Computed values

[DFT (r2SCAN)] CuAl2-type AgIn2, gold on the indium site, 1 in 16 (remark: doubtful: the k-mesh, or the interpolation on it, may be too coarse): cell parameter a = 6.805 Å, lattice parameter c = 5.775 Å
[hybrid DFT (HSE06)] Mg6S5Se (C2/m, #12), phosphorus on the sulfur site (site 2 of 3), 1 in 20: cell parameter a = 6.393 Å, b = 11.15 Å, lattice parameter c = 6.460 Å, mean distance between the dopant and its 6 nearest neighbours = 2.651 Å, ΔV_atom/V_atom = 0.464 %
[DFT (r2SCAN)] PdCuIn4 (I422), Au substituting for Pd, 25% Au: cell parameter a = 6.704 Å, lattice parameter c = 5.373 Å, mean distance between the dopant and its 10 nearest neighbours = 2.864 Å, ΔV_atom/V_atom = 1.159 %
[DFT (r2SCAN)] Ta3NbW4 (Pmmm, #47): cell parameter a = 3.227 Å, b = 4.558 Å, lattice parameter c = 9.130 Å
[DFT (r2SCAN)] Ca3Sc3ZnS8 (R-3m, #166): cell parameter a = 7.533 Å, lattice parameter c = 19.17 Å
[DFT (r2SCAN)] Au3In (Pm-3m, #221): cell parameter a = 4.192 Å
[DFT (r2SCAN)] MoIr3O8 (R-3, #148), fluorine on the oxygen site (next to 3 Ir), 1 in 16: cell parameter a = 6.989 Å, lattice parameter c = 8.517 Å, mean distance between the dopant and its 3 nearest neighbours = 2.089 Å, ΔV_atom/V_atom = 0.996 %
[DFT-PBEsol] Pd9NiSn2 (P4/mmm, #123), lead on the tin site, 1 in 4: cell parameter a = 3.962 Å, lattice parameter c = 11.57 Å, mean distance between the dopant and its 12 nearest neighbours = 2.826 Å